Task: estimate the LAK on r2SCAN geometries result for an In atom (neighbours O at 2.06, 2.12, 2.15 and 2.16 Å; nearest metal Zn at 2.82 Å; 2.1 Å from the defect) at an O vacancy with one H 3.0 Å away (charge 0; as H on metal; the missing O was bonded to 1 In, 1 Ga and 1 Zn; the metals nearest to the vacant site are Zn at 1.7 Å, In at 2.1 Å, Ga at 2.5 Å, Zn at 3.2 Å and Zn at 3.5 Å) in amorphous InGaZnO4 generated with a cooling rate of 270 K/ps (remark: not checked against measurements; a learned potential made the glass; the isotropic part lacks core polarization; this form is never the stable one in HSE06).
Answer: ¹¹⁵In isotropic hyperfine coupling constant 999 MHz, ¹¹⁵In HFCC (smallest-magnitude principal component) 930 MHz, principal ¹¹⁵In hyperfine coupling constant of intermediate magnitude 943 MHz and largest-magnitude principal value of the ¹¹⁵In hyperfine tensor 1124 MHz